First-principles data

We ran HSE06 on r²SCAN geometries on a Ga atom (bonded to 4 O; 3.04 Å from the defect) at interstitial H (charge -1; as H on metal; nearest metals Ga at 1.5 Å, Ga at 2.8 Å, Ga at 3.0 Å, Ga at 3.3 Å and In at 3.4 Å) in a-InGaO (In:Ga = 1:2) (remark: such values missed their lab check; a learned potential made the glass; usually not the lowest form at this charge; the sign means little, as η is near 1) and found that its NQCC C_Q for Ga-71 is 20.8 MHz.

When a Ga atom (neighbours O at 1.89, 1.89, 1.91 and 1.99 Å; H at 1.86 Å; nearest metal In at 3.10 Å; 1.86 Å from the defect) at an O vacancy holding two H (charge +2; as one H on metal and a hydroxyl; the missing O was bonded to 3 In and 1 Ga; nearest metals Ga at 2.0 Å, In at 2.1 Å, In at 2.2 Å, In at 2.4 Å and In at 3.6 Å) in amorphous In-Ga oxide (In:Ga = 3:1) is calculated with HSE06 on r²SCAN geometries (remark: such values missed their lab check; a learned potential made the glass), the NQCC C_Q for Ga-71 is 19.6 MHz and the asymmetry parameter η of the electric field gradient tensor is 0.40.

When a Ga atom (bonded to 5 O; 3.92 Å from the defect) at interstitial H (charge -1; as a hydroxyl; nearest metals Ga at 2.4 Å, Ga at 2.5 Å, Ga at 2.7 Å, Ga at 2.9 Å and Ga at 3.2 Å) in amorphous Ga2O3 (a-Ga2O3) is calculated with r2SCAN meta-GGA (remark: such values missed their lab check; a learned potential made the glass; metals trap two of the electrons; includes a lasting rearrangement of the glass), the NQCC C_Q for Ga-71 is 9.9 MHz and the asymmetry parameter η of the electric field gradient tensor is 0.38.

When a Ga atom (bonded to 4 O; 3.35 Å from the defect) at interstitial H (charge -1; as H on metal; nearest metals Ga at 1.6 Å, In at 1.9 Å, Ga at 2.9 Å, In at 3.3 Å and Ga at 3.4 Å) in non-crystalline In–Ga–Zn oxide with [In]:[Ga]:[Zn] = 2:3:1 is calculated with r2SCAN meta-GGA (remark: such values missed their lab check; a learned potential made the glass; usually not the lowest form at this charge; includes a lasting rearrangement of the glass), the NQCC C_Q for Ga-71 is 30.5 MHz and the asymmetry parameter η of the electric field gradient tensor is 0.35.

We ran r2SCAN meta-GGA on a Ga atom (bonded to 4 O; 3.06 Å from the defect) at an O vacancy (charge 0; the missing O was bonded to 3 Ga; nearest metals Ga at 2.2 Å, Ga at 2.3 Å, Ga at 2.3 Å, Zn at 2.8 Å and Ga at 3.1 Å) in amorphous In-Ga-Zn oxide (In:Ga:Zn = 1:4:1) (remark: such values missed their lab check; a learned potential made the glass; includes a lasting rearrangement of the glass) and found that its NQCC C_Q for Ga-71 is -15.4 MHz and its asymmetry parameter η of the electric field gradient tensor is 0.31.

When a Ga atom (bonded to 4 O; 3.67 Å from the defect) at an O vacancy with one H 2.2 Å away (charge -1; as H on metal; the missing O was bonded to 2 Ga and 1 Zn; the metals nearest to the vacant site are Ga at 1.2 Å, Zn at 1.9 Å, Ga at 2.4 Å, Ga at 2.7 Å and Zn at 3.1 Å) in amorphous Ga-Zn oxide (Ga:Zn = 2:1) is calculated with r2SCAN meta-GGA (remark: such values missed their lab check; a learned potential made the glass; metals trap two of the electrons), the NQCC C_Q for Ga-71 is 19.1 MHz and the asymmetry parameter η of the electric field gradient tensor is 0.52.

When a Ga atom (bonded to 4 O; 3.95 Å from the defect) at an O vacancy holding one H (charge +1; as H on metal; the missing O was bonded to 3 Ga; nearest metals Ga at 1.6 Å, Ga at 1.9 Å, Ga at 2.3 Å, Ga at 3.2 Å and Ga at 3.6 Å) in a-GaZnO (Ga:Zn = 5:1) is calculated with r2SCAN meta-GGA (remark: such values missed their lab check; a learned potential made the glass; includes a lasting rearrangement of the glass), the NQCC C_Q for Ga-71 is -13.4 MHz and the asymmetry parameter η of the electric field gradient tensor is 0.22.

When a Ga atom (bonded to 4 O; 3.61 Å from the defect) at an O vacancy with one H 3.5 Å away (charge -1; as H on metal; the missing O was bonded to 3 In and 1 Ga; the metals nearest to the vacant site are In at 1.6 Å, In at 1.8 Å, In at 2.2 Å, Zn at 3.5 Å and Ga at 3.6 Å) in amorphous InGaZnO4 is calculated with LAK on r²SCAN geometries (remark: such values missed their lab check; a learned potential made the glass; metals trap two of the electrons, and in HSE06 such forms are almost never as stable as charge +1), the NQCC C_Q for Ga-71 is -12.1 MHz.

When a Ga atom (bonded to 4 O; 2.71 Å from the defect) at interstitial H (charge +1; as a hydroxyl; nearest metals Zn at 2.3 Å, Zn at 2.4 Å, Ga at 2.5 Å, Zn at 2.6 Å and Ga at 2.7 Å) in non-crystalline In–Ga–Zn oxide with [In]:[Ga]:[Zn] = 1:3:6 is calculated with HSE06 on r²SCAN geometries (remark: such values missed their lab check; a learned potential made the glass), the NQCC C_Q for Ga-71 is -9.1 MHz.

When a Ga atom (bonded to 4 O at 1.79 to 1.88 Å) in amorphous In-Ga oxide (In:Ga = 1:5) (defect-free, quenched sample 3) is calculated with LAK on r²SCAN geometries (remark: such values missed their lab check; a learned potential made the glass), the NQCC C_Q for Ga-71 is -13.1 MHz.

We ran r2SCAN meta-GGA on a Ga atom (bonded to 4 O; to 5 O without the defect; 3.85 Å from the defect) at interstitial H (charge -1; as H on metal; nearest metals Ga at 1.6 Å, In at 2.3 Å, Zn at 2.7 Å, In at 2.8 Å and In at 3.3 Å) in non-crystalline In–Ga–Zn oxide with [In]:[Ga]:[Zn] = 3:2:1 (remark: such values missed their lab check; a learned potential made the glass; usually not the lowest form at this charge) and found that its NQCC C_Q for Ga-71 is 15.8 MHz and its asymmetry parameter η of the electric field gradient tensor is 0.58.

We ran LAK on r²SCAN geometries on a Ga atom (bonded to 5 O at 1.85 to 2.02 Å) in a-GaZnO (Ga:Zn = 1:1) (defect-free, quenched sample 6) (remark: such values missed their lab check; a learned potential made the glass) and found that its NQCC C_Q for Ga-71 is -2.1 MHz.